Calculated properties

crystal, symmetry, theory, remark, total magnetic moment per atom [μB/atom]
trigonal Ba3Y2WO9, "P-3m1, No. 164", r2SCAN, -, 0.00
NiP2, Pnnm, r2SCAN, -, 0.00
trigonal Sc2Ga2Te5, "P3m1, No. 156", r2SCAN+D4, -, 0.00
tetragonal VMnNi2Sb2, "P-4m2, No. 115", r2SCAN+rVV10, -, 1.00
orthorhombic NbI3, "Pmmn, No. 59", r2SCAN+rVV10, -, 0.00
cubic Fe6Co9Cu, "Pm-3m, No. 221", r2SCAN, -, 2.13
monoclinic MnTiI5, "P2/c, No. 13", r2SCAN+U+rVV10, -, 0.00
GdCoGe3, I4mm, r2SCAN, -, 0.00
triclinic CuVF8, "P-1, No. 2", r2SCAN+U, -, 0.00
orthorhombic Na2PdP2, "Pbca, No. 61", r2SCAN+rVV10, -, 0.00
orthorhombic Lu2BiS3Cl3, "Pmmn, No. 59", r2SCAN+D4, -, 0.00
orthorhombic Ba3SnO, "Imma, No. 74", PBE, -, 0.00
rhombohedral KPt3PbS2, "R-3m, No. 166", PBEsol, -, 0.00
orthorhombic Sc3Hg4C, "Immm, No. 71", r2SCAN, -, 0.13
tetragonal ZrTa8S, "P4/nmm, No. 129", PBE, -, 0.00
Th2ReOs3, P63/mmc, r2SCAN, -, 0.00
Mg2NiIrO6, P-1, r2SCAN+U, -, 0.00
monoclinic TlAl3Te5, "Cm, No. 8", HSEsol, -, 0.00
PbNiF6, R-3, r2SCAN+U, -, 0.00
cubic GeBr4, "I-43m, No. 217", rev-vdW-DF2, -, 0.00
orthorhombic ThNi2, "Cmmm, No. 65", PBE, -, 0.00
tetragonal Zr4Ta2N3, "P4mm, No. 99", r2SCAN, -, 0.00
hexagonal HfMn2, "P63/mmc, No. 194", r2SCAN, -, 0.00
orthorhombic Na5FeO3, "Ama2, No. 40", r2SCAN, -, 0.00
trigonal Li4CrS2Br3, "P-3m1, No. 164", r2SCAN, -, 0.30
rhombohedral CoCrO3, "R32, No. 155", PBE, -, 0.00
PbSb2O6-type SrSb2O6, P-31m, HSE06, -, 0.00
monoclinic Cu4Mn3O8, "P2/m, No. 10", r2SCAN, -, 0.60
monoclinic Bi2WO6, "P2/c, No. 13", HSE06, -, 0.00
rhombohedral K2Fe5O10, "R3, No. 146", r2SCAN+U, -, 0.00
trigonal KFeMo2O8, "P-3m1, No. 164", r2SCAN+U, the magnetic order is undecided, 0.42
orthorhombic LiGaGe2, "C2221, No. 20", r2SCAN, -, 0.00